DFT results

MgPb2SnS4 [P-1, #2] by AM05 => computed widest DOS gap near the Fermi level EF 0.326 eV, computed E_LUMO − E_HOMO 0.326 eV
Ca3Mg4La [P4/mmm, #123], neutral calcium vacancy (site 1 of 2), 32-site supercell by DFT-HSE06 => electronic density of states near the Fermi level (within about 0.4 eV) 0.801 states/eV per atom
Ag3CuIn8 [P422], neutral In vacancy, 24-atom cell by DFT-PBEsol => electronic density of states near the Fermi level (within about 0.4 eV) 0.404 states/eV per atom
Nb2MoAl2 [P-1, #2] by DFT-r2SCAN => lattice parameter along the a axis 2.818 Å, lattice constant b 4.505 Å, lattice parameter c 7.026 Å, ρ 6.794 g cm⁻³, average nearest-neighbor distance ⟨dNN⟩ 2.683 Å, average distance between Nb and its 14 nearest neighbours 2.959 Å
InAl2C [P63/mmc, #194], zinc at the indium position, on 1 of 8 sublattice sites by DFT (LDA) (remark: doubtful: it includes the strain energy of another functional's geometry) => ΔE_sub 0.28 eV
Sr3Pd2Al9 [Immm] by PET-OMAD-S (machine-learned potential) => bulk modulus B 58 GPa
Cu2InGaS4 [I-42m] by PET-OMat-S (machine-learned potential) => E_form -0.54 eV per atom
MgZnNa4Si2Se8 [Amm2, #38] by SevenNet-l3i5+D3(BJ) (machine-learned potential) => E_form -0.81 eV per atom
Ca3Pt4Ga2 [C2/m], (010) surface, 4.2 Å film by WC => work function Φ 3.21 eV
NbW3S3Se5 [Pm, #6], arsenic at the sulfur position (site 2 of 3), on 1 of 6 sublattice sites by r2SCAN+SOC => electronic density of states near the Fermi level (within about 0.4 eV) 0.359 states/eV per atom
CaMnF6 [C2/m, #12], (100) surface plane, 11.7 Å thick film by HSEsol => max. atomic spin moment ms 2.637 μ_B
HfTiGe [I4/mmm, #139], (001) surface plane, 22.1 Å thick film by optPBE-vdW => work function Φ 3.56 eV
Sn2PtS6, nanosheet by DFT-HSE06 => ionization energy 7.01 eV
Cs2AgAuCl4F2 [Fmmm] by DFT-HSE06 (remark: doubtful: two programs disagree under PBEsol) => hole eff. mass (directional harmonic avg.) 0.834 m_0
L12 AuCu3, hafnium at the copper position, on 1 of 24 sublattice sites by DFT-r2SCAN => lattice parameter along the a axis 3.765 Å, mean dopant–neighbour distance over the 12 closest atoms 2.724 Å, relative variation of the volume per atom 2.558 %
L21 Co2FeAl, titanium at the cobalt position, on 1 of 16 sublattice sites by MACE-MPA-0 (machine-learned potential) => ΔE_sub 0.79 eV